DFT results

interstitial C in a bcc Mo Σ27 (1 -4 1)/(-11 -4 5) asymmetric GB with 35.4° misorientation, ML-potential energy ranking 50 of 67 (1 = lowest energy), solute loading 0.79 atoms per nm² by r2SCAN + Landauer transport (remark: this method missed its lab check on pure metals' clean boundaries) → excess specific resistance relative to the clean boundary 0.061 fΩ m², specific resistance 1.00 fΩ m², mean electron reflection probability for incidence from the (1 -4 1) grain 55.4 %, mean electron reflection probability for incidence from the (-11 -4 5) grain 54.7 %, Landauer conductance per unit area 0.5479 ×10¹⁵ S/m²
O at the asymmetric 77° grain boundary (9 -5 -4 -3)/(-3 8 -5 -7) in hcp Ru, lowest arrangement found, 8.69 solute atoms per nm² by r2SCAN + Landauer transport (remark: this method missed its lab check on pure metals' clean boundaries; the solute changed the boundary's structure; a lower structure may exist) → excess specific resistance relative to the clean boundary 0.299 fΩ m², specific resistance 1.00 fΩ m², mean electron reflection probability for incidence from the (9 -5 -4 -3) grain 60.0 %, mean electron reflection probability for incidence from the (-3 8 -5 -7) grain 63.0 %, Landauer conductance per unit area 0.6132 ×10¹⁵ S/m²
Si at the Σ3 (111)[1-10] symmetric tilt grain boundary (coherent twin) in fcc Cu, substituting for Cu, 3.01 solute atoms per nm² by r2SCAN + Landauer transport (remark: this method missed its lab check on pure metals' clean boundaries; the solute hardly binds there; the solute's site lies off the boundary plane; may not be converged) → excess specific resistance relative to the clean boundary 0.107 fΩ m², specific resistance 0.132 fΩ m², 1 − T̄ (T̄ = mean electron transmission probability) 12.8 %, Landauer conductance per unit area 0.9726 ×10¹⁵ S/m²
N at the Σ7 (321)[-111] symmetric tilt grain boundary in fcc Rh, interstitial, 3.7 solute atoms per nm² by r2SCAN + Landauer transport (remark: this method missed its lab check on pure metals' clean boundaries; may not be converged) → excess specific resistance relative to the clean boundary 0.011 fΩ m², specific resistance 0.515 fΩ m², 1 − T̄ (T̄ = mean electron transmission probability) 54.3 %, Landauer conductance per unit area 1.055 ×10¹⁵ S/m²
Cl substituting for Ru at the Σ3 (111)[1-10] symmetric tilt grain boundary in CsCl-type RuAl, 6.49 solute atoms per nm² by r2SCAN + Landauer transport (remark: this method missed its lab check on pure metals' clean boundaries; the solute changed the boundary's structure; may not be converged) → excess specific resistance relative to the clean boundary 2.21 fΩ m², specific resistance 3.72 fΩ m², 1 − T̄ (T̄ = mean electron transmission probability) 83.8 %, Landauer conductance per unit area 0.2255 ×10¹⁵ S/m²
Si at the Σ9 (221)[1-10] symmetric tilt grain boundary in fcc Ir, interstitial, 2.25 solute atoms per nm² by PBEsol + Landauer transport (remark: the same calculation in r2SCAN missed its lab check on pure metals' clean boundaries; may not be converged) → excess specific resistance relative to the clean boundary 0.078 fΩ m², specific resistance 0.689 fΩ m², 1 − T̄ (T̄ = mean electron transmission probability) 57.7 %, Landauer conductance per unit area 0.8372 ×10¹⁵ S/m²
Σ3 (111) symmetric tilt grain boundary about the [1-10] axis in CsCl-type NiAl, with an interstitial F, 7.04 at/nm² of solute by LAK + Landauer transport (remark: the same calculation in r2SCAN missed its lab check on pure metals' clean boundaries; the solute changed the boundary's structure; may not be converged) → excess specific resistance relative to the clean boundary 1.06 fΩ m², specific resistance 1.78 fΩ m², 1 − T̄ (T̄ = mean electron transmission probability) 65.7 %, Landauer conductance per unit area 0.3698 ×10¹⁵ S/m²
S at the asymmetric 82° grain boundary (-1 3 -2)/(-1 0 1) in C54 TiSi2, lowest arrangement found, 4.97 solute atoms per nm², with a the shortest axis and c the longest by PBEsol + Landauer transport (remark: the same calculation in r2SCAN missed its lab check on pure metals' clean boundaries; the solute changed the boundary's structure; a lower structure may exist) → excess specific resistance relative to the clean boundary 0.52 fΩ m², specific resistance 2.53 fΩ m², mean electron reflection probability for incidence from the (-1 3 -2) grain 61.3 %, mean electron reflection probability for incidence from the (-1 0 1) grain 62.2 %, Landauer conductance per unit area 0.2436 ×10¹⁵ S/m²
interstitial C at the asymmetric 35.4° grain boundary (1 -4 1)/(-11 -4 5) (Σ27) in bcc W, site ranked 3 of 77 from the most stable by a learned potential, 0.78 solute atoms per nm² by LAK + Landauer transport (remark: the same calculation in r2SCAN missed its lab check on pure metals' clean boundaries; the solute changed the boundary's structure) → excess specific resistance relative to the clean boundary 0.090 fΩ m², specific resistance 1.75 fΩ m², mean electron reflection probability for incidence from the (1 -4 1) grain 57.5 %, mean electron reflection probability for incidence from the (-11 -4 5) grain 55.8 %, Landauer conductance per unit area 0.3246 ×10¹⁵ S/m²
NiSi (MnP-type) (111) twin GB with H interstitials, 2.63 at/nm² of solute by LAK + Landauer transport (remark: the same calculation in r2SCAN missed its lab check on pure metals' clean boundaries; may not be converged) → excess specific resistance relative to the clean boundary 0.1 fΩ m², specific resistance 1.72 fΩ m², 1 − T̄ (T̄ = mean electron transmission probability) 51.1 %, Landauer conductance per unit area 0.2968 ×10¹⁵ S/m²